ordered Hf0.5Zr0.5O2 (space group Pc), substitutional yttrium impurity at the zirconium site, spin state with total moment 1 μB for defect charge 0 and 0 μB for defect charge -1; DD-r²SCAN (remark: the same atoms are lower as another defect; such values missed their lab check); effective phonon energy at charge 0, 0/-1 configuration coordinate 28 meV; reorganization energy in charge state -1, from the optimized geometry of charge state 0 1.34 eV; Huang–Rhys factor S for relaxation in charge state -1 from the geometry of charge state 0 38; effective phonon energy at charge -1, 0/-1 configuration coordinate 30 meV; 0 K emission peak width (FWHM) for capture of a CBM electron by the 0 charge state 0.56 eV
hexagonal La2O3 (space group P-3m1), oxygen self-interstitial, net spin moment: 0 μB for charge +2, 1 μB for charge +1, metastable defect configuration for charge +1; HSE (remark: one charge is never the lowest (negative U); such values missed their lab check); effective phonon energy at charge +2, +2/+1 configuration coordinate 63 meV; effective phonon energy at charge +1, +2/+1 configuration coordinate 23 meV
InGaZnO4 (space group P2/m), Al on Ga's site next to interstitial O, with its cations ordered, net spin 1 μB at charge +1 and 0 μB at charge 0; HSE (remark: such values missed their lab check); effective phonon energy at charge +1, +1/0 configuration coordinate 31 meV; reorganization energy in charge state 0, from the optimized geometry of charge state +1 1.51 eV; Huang–Rhys factor S for relaxation in charge state 0 from the geometry of charge state +1 40; effective phonon energy at charge 0, +1/0 configuration coordinate 34 meV; 0 K emission peak width (FWHM) for capture of a CBM electron by the +1 charge state 0.59 eV
anatase TiO2 (space group I41/amd), substitutional yttrium impurity at the titanium site, spin state with total moment 2 μB for defect charge +1 and 1 μB for defect charge 0; r²SCAN (remark: the same atoms are lower as another defect; such values missed their lab check); effective phonon energy at charge +1, +1/0 configuration coordinate 32 meV; reorganization energy in charge state 0, from the optimized geometry of charge state +1 1.13 eV; Huang–Rhys factor S for relaxation in charge state 0 from the geometry of charge state +1 26; effective phonon energy at charge 0, +1/0 configuration coordinate 38 meV
tetragonal rutile SnO2, substitutional calcium impurity at the tin site, net spin moment: 2 μB for charge +2, 3 μB for charge +1, metastable defect configuration for charge +2; HSE (remark: may be a broken-symmetry spin state; the spin is unsure; one charge would lose its carrier to a band; such values missed their lab check); effective phonon energy at charge +2, +2/+1 configuration coordinate 26 meV; reorganization energy in charge state +1, from the optimized geometry of charge state +2 1.08 eV; Huang–Rhys factor S for relaxation in charge state +1 from the geometry of charge state +2 29; effective phonon energy at charge +1, +2/+1 configuration coordinate 31 meV
diamond cubic Si (space group Fd-3m), gallium on a lattice site complexed with tin on a lattice site, spin state with total moment 1 μB for defect charge 0 and 0 μB for defect charge -1; DD-r²SCAN (remark: the pair isn't bound at some charges; such values missed their lab check); effective phonon energy at charge 0, 0/-1 configuration coordinate 23 meV; reorganization energy in charge state -1, from the optimized geometry of charge state 0 0.13 eV; Huang–Rhys factor S for relaxation in charge state -1 from the geometry of charge state 0 4.6; effective phonon energy at charge -1, 0/-1 configuration coordinate 27 meV; 0 K emission peak width (FWHM) for capture of a CBM electron by the 0 charge state 0.14 eV
wurtzite BeO (space group P63mc), Li on Be's site, net spin 1 μB at charge 0 and 0 μB at charge -1; HISS (remark: such values missed their lab check); effective phonon energy at charge 0, 0/-1 configuration coordinate 83 meV; reorganization energy in charge state -1, from the optimized geometry of charge state 0 1.73 eV; Huang–Rhys factor S for relaxation in charge state -1 from the geometry of charge state 0 16; effective phonon energy at charge -1, 0/-1 configuration coordinate 101 meV; 0 K emission peak width (FWHM) for capture of a CBM electron by the 0 charge state 0.98 eV
wurtzite GaN (space group P63mc), Be on Ga's site next to Ca on Ga's site, net spin 0 μB at charge 0 and 1 μB at charge -1; HSE (remark: one vibration describes it poorly; such values missed their lab check); effective phonon energy at charge 0, 0/-1 configuration coordinate 56 meV; effective phonon energy at charge -1, 0/-1 configuration coordinate 56 meV
monoclinic HfO2 (space group P21/c), substitutional calcium impurity at the hafnium site complexed with an oxygen-site vacancy, 3-coordinate O site, mean O–Hf bond length 2.08 Å, spin-only moments 1 μB (charge +1) and 0 μB (charge 0); DD-r²SCAN (remark: one charge is never the lowest (negative U); such values missed their lab check); effective phonon energy at charge +1, +1/0 configuration coordinate 29 meV; reorganization energy in charge state 0, from the optimized geometry of charge state +1 1.46 eV; Huang–Rhys factor S for relaxation in charge state 0 from the geometry of charge state +1 41; effective phonon energy at charge 0, +1/0 configuration coordinate 31 meV; 0 K emission peak width (FWHM) for capture of a CBM electron by the +1 charge state 0.57 eV
cubic CaF2, substitutional sodium impurity at the calcium site, spin state with total moment 1 μB for defect charge 0 and 0 μB for defect charge -1; HSE (remark: such values missed their lab check); effective phonon energy at charge 0, 0/-1 configuration coordinate 42 meV; reorganization energy in charge state -1, from the optimized geometry of charge state 0 3.41 eV; Huang–Rhys factor S for relaxation in charge state -1 from the geometry of charge state 0 93; effective phonon energy at charge -1, 0/-1 configuration coordinate 34 meV; 0 K emission peak width (FWHM) for capture of a CBM electron by the 0 charge state 0.97 eV
zincblende Si0.5Ge0.5, substitutional copper impurity at the silicon site, alloy with ordered site occupancy, spin-only moment 1 μ_B at charge state 0, 0 μ_B at charge state -1; DD-r²SCAN (remark: the spin is unsure; a lower electronic state was found; such values missed their lab check); effective phonon energy at charge 0, 0/-1 configuration coordinate 9 meV; reorganization energy in charge state -1, from the optimized geometry of charge state 0 0.21 eV; Huang–Rhys factor S for relaxation in charge state -1 from the geometry of charge state 0 16; effective phonon energy at charge -1, 0/-1 configuration coordinate 13 meV; 0 K emission peak width (FWHM) for capture of a CBM electron by the 0 charge state 0.10 eV